First-principles data

With r²SCAN, we obtain for KCa2BiO5 [Immm] a cell volume per atom of 15.4 Å3/atom.
With DD-RSH-CAM, we obtain for Sb on the Se site (site 2 of 3) in ZnIn2SSe3 [P1] (1 in 15) a calculated maximum bandgap in the neighbourhood of the Fermi energy of 1.308 eV, a calculated HOMO-LUMO energy gap ΔEHL of 1.308 eV, a total magnetic moment per cell of 1 Bohr magnetons and a highest spin moment of any atom of 0.351 Bohr magnetons.
Calculations on the (110) surface of ZrTiPdIn [P4mm] (8.5 Å film) with GGA-PBEsol yield a work function Φ of 4.05 eV.
With r2SCAN+rVV10, we obtain for the KBaHgSb (110) surface [F-43m] (14.4 Å film) an electron affinity (EA) of 2.24 eV.
With rMS-RPBEl, we obtain for Sn on the In site (4-fold site) in In2Te3 (diindium tritelluride) [P1] (1 in 14) (remark: doubtful: it includes the strain energy of another functional's geometry) a substitutional energy of 0.57 eV.
Calculations on the MgZn2Se2Te (010) surface [Cm] (8.3 Å film) with LDA yield an electron affinity (EA) of 3.95 eV.
Calculations on Al substituting for Nb in NbIr [P4/mmm] (12.5% Al) with r²SCAN yield a unit-cell parameter a of 2.939 Å, a unit-cell edge length c of 3.621 Å, a mean dopant–neighbour distance over the 12 closest atoms of 2.802 Å and a relative change in volume per atom of -1.301 %.
Calculations on the (001) surface plane of K2IrBr6 (potassium hexabromoiridate) [C2/m] (17.8 Å film) with r²SCAN yield a γ_surf of 0.09 J m⁻².
Calculations on Pb substituting for In (4-fold site) in Ni3In7 [Im-3m] (1 in 28) with HSE yield a substitutional energy of 0.37 eV.
With HSE, we obtain for Hf on the Zr site in ZrTaC2 [R-3m] (1 in 8) an electronic density of states near the Fermi level (within about 0.4 eV) of 0.202 states/eV per atom.
With r2SCAN+rVV10, we obtain for Hf7ZrFe2Ni2As4 [Cm] an electronic density of states near the Fermi level (within about 0.4 eV) of 0.635 states/eV per atom and a mixing energy relative to Zr4FeNiAs2 and Hf4FeNiAs2 in the Pm structure of 4.573 meV/atom.
Calculations on the RbLiZnO2 (100) surface [I-4m2] (3.5 Å film) with HISS yield a calculated bandgap energy of 3.88 eV.
With SCAN+rVV10, we obtain for W9Tl2Si16 [C2] (middle pair) a calculated HOMO-LUMO energy gap ΔEHL of 0.000 eV.
With r2SCAN+D3(BJ), we obtain for ScSe5 [Cmcm] a unit-cell parameter a of 3.533 Å, a length of lattice vector b of 14.29 Å, a unit-cell edge length c of 12.22 Å, a ρ_calc of 4.733 g/cm³, an average nearest-neighbor distance of 2.514 Å and an average interlayer spacing of 7.145 Å.
With v2-sregTM, we obtain for Ru3CoAl4 [P4/mmm] an electronic density of states near the Fermi level (within about 0.4 eV) of 0.681 states/eV per atom.
Calculations on a neutral vacant N site in La3N2S [P-3m1] (24-atom cell) with GGA-PBEsol yield an electronic density of states near the Fermi level (within about 0.4 eV) of 0.428 states/eV per atom.